Simulation summary

cubic BaSnO3(100)/tetragonal BaSrTi2O6(110) [perovskite (100)] stack; r2SCAN+rVV10 with HSE06 band edges; valence offset (film less substrate) -0.540 eV; conduction offset (film less substrate) -1.26 eV
yellow TlI(010)/orthorhombic BaI2(101) stack, fit 2; r2SCAN+rVV10 with HSE06 band edges; valence offset (film less substrate) 0.640 eV; conduction offset (film less substrate) -1.01 eV